First-principles data

Crystal  Symmetry  Case  Functional  Calculated largest energy gap near the Fermi level [eV]  Calculated electronic gap between occupied and empty levels [eV]  experiment
wurtzite BN  -  neutral interstitial O atom, 36-atom supercell  GGA-PBE  4.109  4.109  undoped BN (hexagonal, P63/mmc): band gap = 5.96 eV (indirect)
In6Ga2PAs7  Pm  -  HSE  0.568  0.568  -